freestanding (210)-oriented brookite (Pbca) TiO2 film 4 cation layers thick, indexed on a 9.2 × 5.4 × 5.1 Å cell, with 7 H2O taken up on each face per 73 Å² cell by r²SCAN+rVV10 (remark: not checked against measurements; these methods wrongly put other TiO2 phases below rutile) → energy relative to bulk rutile (P42/mnm) and isolated H2O at 0 K -172.7 meV per cation, bulk energy difference ΔE (parent crystal minus P42/mnm rutile) -15.8 meV per cation
free-standing GeO2(100) (α-PbO2-type parent phase, Pbcn, No. 60, thickness of 6 cation layers), indexed on a 4.3 × 5.3 × 4.8 Å cell, with 1 H2O taken up on each face per 25 Å² cell by PBEsol on r²SCAN+rVV10 geometries (remark: not checked against measurements) → energy relative to bulk rutile (P42/mnm) and isolated H2O at 0 K 200.1 meV per cation, bulk energy difference ΔE (parent crystal minus P42/mnm rutile) 98.0 meV per cation